Calculated properties

Task: estimate the the Wannier-Mott model (on r2SCAN's masses and permittivity) result for SnKN (space group P6₃mc, #186).
Answer: radius of the exciton by the Wannier-Mott model 19.8 Å and binding energy of the exciton by the Wannier-Mott model 0.055 eV

Task: estimate the the Wannier-Mott model (on r2SCAN's masses and permittivity) result for CsPbIBr2 (space group Imma).
Answer: radius of the exciton by the Wannier-Mott model 18.1 Å and binding energy of the exciton by the Wannier-Mott model 0.090 eV

Q: What does the Wannier-Mott model (on r2SCAN's masses and permittivity) give for MgNaSb (space group P4/nmm, #129)?
A: The radius of the exciton by the Wannier-Mott model is 22.2 Å and the binding energy of the exciton by the Wannier-Mott model is 0.043 eV.

Task: estimate the the Wannier-Mott model (on r2SCAN's masses and permittivity) result for Cu₃LiTe₂ (space group R3̄m, #166).
Answer: radius of the exciton by the Wannier-Mott model 61.4 Å and binding energy of the exciton by the Wannier-Mott model 0.010 eV

Task: estimate the the Wannier-Mott model (on r2SCAN's masses and permittivity) result for Nb₅TaAs₄Se₁₀ (space group I4mm, #107).
Answer: radius of the exciton by the Wannier-Mott model 30.9 Å and binding energy of the exciton by the Wannier-Mott model 0.012 eV

Task: estimate the the Wannier-Mott model (on r2SCAN's masses and permittivity) result for ZnNa₂SiSe₄ (space group I4̄, #82).
Answer: radius of the exciton by the Wannier-Mott model 15.1 Å and binding energy of the exciton by the Wannier-Mott model 0.098 eV

Task: estimate the the Wannier-Mott model (on r2SCAN's masses and permittivity) result for SnZnK₂Se₄ (space group I4̄, #82).
Answer: radius of the exciton by the Wannier-Mott model 12.8 Å and binding energy of the exciton by the Wannier-Mott model 0.110 eV

Task: estimate the the Wannier-Mott model (on r2SCAN's masses and permittivity) result for Cu₃NaTe₂ (space group R3̄m, #166).
Answer: radius of the exciton by the Wannier-Mott model 67.0 Å and binding energy of the exciton by the Wannier-Mott model 0.011 eV